Simulation summary

## ZrO2:(Sc,W) in the polar Pca2₁ phase, on 6.25% and 3.12% of cation sites respectively, mechanically free, single Zr29Sc2WO64 SQS, monodomain, long axis as 1, polarization as 3, sign of P taken from the fluorite reference
r²SCAN+rVV10 results
remark: not checked against measurements
piezoelectric constant e33: -1.77 C/m²
piezoelectric constant e31: -2.04 C/m²
piezoelectric constant e32: -2.00 C/m²
piezoelectric constant e15: -0.31 C/m²
piezoelectric constant e24: 0.71 C/m²

## polar orthorhombic (Pca21) HfO2 with Ga on 9.38% of the cation sites and V on 9.38% of the cation sites, stress-free, one quasi-random Hf26Ga3V3O64 cell, single domain, axis 1 the long one and 3 along the polarization as counted from fluorite
r2SCAN meta-GGA results
remark: not checked against measurements; functionals disagree widely
piezoelectric constant e33: -2.71 C/m²

## Eu-doped polar orthorhombic ZrO2 (Pca2₁) with Eu on 12.5% of cation sites and charge-compensating vacancies on 3.12% of O sites, mechanically free, single Zr28Eu4O62 SQS, monodomain, long axis as 1, polarization as 3, sign of P taken from the fluorite reference
r²SCAN+rVV10 results
remark: not checked against measurements; a more distorted form of the stress-free polar phase is lower; functionals disagree widely
piezoelectric constant e33: -1.09 C/m²

## GaN (wurtzite), Sr content 4.17% and Ge content 4.17% of cation sites, σ = 0, monodomain, single SQS configuration, Ga44Sr2Ge2N48
r2SCAN meta-GGA results
remark: not checked against measurements
piezoelectric constant e33: 0.71 C/m²
piezoelectric constant e31: -0.37 C/m²
piezoelectric constant e15: -0.30 C/m²
piezoelectric constant e31,f of a clamped film: -0.56 C/m²